First-principles data

| Formula | Space group | System | Theory | Result |
|---|---|---|---|---|
| SrCa(O2)2 | C2/m | - | r²SCAN+rVV10, with faces that a learned potential relaxed and DFT didn't | E_f (5 nm NP, from slabs relaxed by MLIP, not DFT) -2.077 eV/atom |
| As16Cu16HMg15Sc | Pm, monoclinic | spin-paired calculation | r²SCAN | formation enthalpy -0.42 eV/atom |
| scrutinyite (O2Pb) | - | (110) facet | r²SCAN+rVV10 | γ_surf 1.13 J m-2 |
| Nb3Ti5 | Pmm2, orthorhombic | - | r²SCAN | elongation of the Wulff polyhedron 1.03; flatness of the Wulff polyhedron 1.085; weighted surface energy of the Wulff shape 1.97 J m-2; formation energy E_f of 5 nm NPs 0.327 eV/atom; sphericity (Wulff construction) 0.95 |